Calculated properties

According to LDA, a neutral Ag vacancy (site 1 of 3) in Pt3Ag5 (space group P4/mmm) (32-atom cell, Pt-rich) (remark: doubtful: it includes the strain energy of another functional's geometry) has a ΔE_f of 1.40 eV.